mono-F-terminated Si(100)-(2×1) (one F bonded to each dimer atom), etch step F2(g) → F (on a further Si) + F (on its neighbour Ge and a further Si), with the surface's Ge-Si parted (the first reaction of F2 near the Si-Ge back bond of (*Ge)(*Si)SiF2; once the site has reacted with 1 F2; Ge in place of one of the site's Si neighbours), surface area of 1.18 nm² per cell by HSE06-D3(BJ)//r2SCAN+rVV10 (remark: not checked against measurements) => adsorption energy before reaction (negative if bound) -0.03 eV, ΔE_rxn (separated reactants → product) -5.41 eV
a-InGaZnO4 surface, OH coverage 6.9 nm⁻², etch step *Ga + *OH + HI(g) → *Ga-I + H2O(g) (HI turning OH into H2O, with its I going to Ga), surface area of 1.16 nm² per cell by rev-vdW-DF2//r2SCAN+rVV10 (remark: not checked against measurements; one patch of a glass that a learned potential made; the surface is metastable, as it has a lower form) => adsorption energy before reaction (negative if bound) -0.38 eV, overall reaction energy, separated reactants to separated products -0.97 eV, energy of reaction from the isolated reactants to the adsorbed products, without desorption -1.61 eV, energy of the desorbed gaseous product relative to its adsorbed state 0.64 eV
hydroxylated rutile SnO2(110) (4.7 terminal OH nm⁻², 4.7 bridging OH nm⁻²), reaction O-H* + SnI4 → O-SnI3* + HI (first ligand exchange), A = 1.29 nm² per surface cell by r2SCAN+rVV10 (remark: not checked against measurements; sensitive to the slab's thickness) => adsorption energy before reaction (negative if bound) -0.63 eV
hydroxylated ZrO2 (monoclinic) (-111), 4.5 bridging OH/nm^2, reaction O-Zr(C5H5)(NMe2)2* + H2O → O-Zr(C5H5)(NMe2)(OH)* + HNMe2 (co-reactant's ligand exchange; following O-H* + ZrCp(NMe2)3 → O-Zr(C5H5)(NMe2)2* + HNMe2; the grafted Zr is bonded to two O of the surface), A = 1.33 nm² per surface cell by r2SCAN+rVV10 (remark: not checked against measurements) => adsorption energy before reaction (negative if bound) -1.18 eV, reaction energy ΔE, separated reactants → separated products -1.08 eV, energy of reaction from isolated reactants to adsorbed products, before any product desorbs -0.31 eV